compound	case	functional	remark	minimum H ion energy to give the threshold recoil (for any lasting damage) [eV]	minimum He ion energy to give the threshold recoil (for any lasting damage) [eV]	minimum B ion energy to give the threshold recoil (for any lasting damage) [eV]	minimum F ion energy to give the threshold recoil (for any lasting damage) [eV]	minimum Ar ion energy to give the threshold recoil (for any lasting damage) [eV]	minimum As ion energy to give the threshold recoil (for any lasting damage) [eV]
WSe2	recoiling W atom, 2H polytype, bonded to 6 Se, 150-atom cell at 0 K, at r2SCAN+rVV10's lattice, kicked along [1 -0.71 -0.29 -0.73], 24° from pointing at a bonded neighbour, on a line that passes 1.0 Å from the Se atom 2.3 Å ahead	r2SCAN molecular dynamics	not checked against measurements; from the kinematics of one head-on collision with a free atom	1200	312	124	76.6	44.3	31.6